First-principles data

SnHgNa2(1 1 0) surface (No. 216), 5.1 Å slab / PBE (remark: doubtful: it includes the strain energy of another functional's geometry) / surface energy per unit area 0.27 J/m^2
Al2GaP3(1 0 0) surface (No. 119), 3.9 Å slab / r²SCAN (remark: doubtful: it includes the strain energy of another functional's geometry) / surface energy per unit area 0.79 J/m^2
PtPdSi2 (Pmn21), (100) surface, 3.5 Å film / AM05 (remark: doubtful: it includes the strain energy of another functional's geometry) / surface energy per unit area 1.39 J/m^2
VCrP2(0 1 0) surface (No. 44), 7.9 Å slab / WC (remark: doubtful: it includes the strain energy of another functional's geometry) / surface energy per unit area 2.87 J/m^2
NbMoN2 (P-6m2), (11-20) surface, 4.3 Å film / PET-MAD-S 1.6 (machine-learned potential) / surface energy per unit area 2.71 J/m^2
hcp cobalt(0001) surface (No. 194), 9.9 Å slab / PBEsol / surface energy per unit area 2.54 J/m^2 [experimental value: Co (β (HCP), P63/mmc): mean surface energy = 2.1 J/m²]
Ge2SiN4(0 1 0) surface (No. 11), 4.5 Å slab / vdW-DF-C09 (remark: doubtful: it includes the strain energy of another functional's geometry) / surface energy per unit area 2.57 J/m^2
CoOsSb4(1 1 0) surface (No. 10), 11.3 Å slab / LDA / surface energy per unit area 1.16 J/m^2
SbBN2(11-20) surface (No. 160), 5.8 Å slab / PBE+D3 (remark: doubtful: it includes the strain energy of another functional's geometry) / surface energy per unit area -1.56 J/m^2
HfNF(1 1 0) surface (No. 216), 16.3 Å slab / PW91 (remark: doubtful: it includes the strain energy of another functional's geometry) / surface energy per unit area 0.97 J/m^2
iron monoboride (FeB) (No. 63), (0 0 1) slab, 7.4 Å slab / PBE (remark: doubtful: it includes the strain energy of another functional's geometry) / surface energy per unit area 3.01 J/m^2
rocksalt calcium selenide(1 1 0) surface (No. 225), 10.5 Å slab / LDA (remark: doubtful: it includes the strain energy of another functional's geometry) / surface energy per unit area 1.00 J/m^2